| crystal | functional | remark | HTS − H_reactants at 298 K, single step [kJ/mol] | ΔG‡ (298 K, 1 bar), one step [kJ/mol] | ΔG‡ (500 K, 1 bar), one step [kJ/mol] | ΔG‡ (700 K, 1 bar), one step [kJ/mol] |
|---|---|---|---|---|---|---|
| gas-phase reaction InMe2(O2CH) → InHMe2 + CO2 | ωB97M-V//PBE0-D3(BJ) | not checked against measurements | 151.1 | 150 | 149 | 149 |